Computed values

Within r2SCAN, tetragonal La9In4 (I4/m, No. 87) is found to have an E_form of -0.44 eV atom⁻¹. cubic Li6GeBr8 (Fm-3m, No. 225) was studied in r2SCAN, where its E_form equals -1.49 eV atom⁻¹.